| compound | system | functional | remark | interatomic distance between bonded O and Hf atoms [angstrom] | length of the O-Hf bond to the adsorbed species [angstrom] |
|---|---|---|---|---|---|
| hydroxylated monoclinic HfO2(-111), with 2.3 terminal OH and 2.3 bridging OH per nm² | surface O atom (bonded to Hf, and to Hf of the adsorbate; level with the adsorbate-free surface's top heavy atom) beside the adsorbed product of the step O-H* + (O)2Hf(C5H5)(NMe2)* → (O)3Hf(C5H5)* + HNMe2 (earlier: HfCp(NMe2)3 binds at O-H and loses NMe2 as HNMe2, then the grafted group loses NMe2 as HNMe2 to another O-H), coverage 0.76 per nm² | r2SCAN+rVV10 | the product may have lower forms | 2.04 | 1.89 |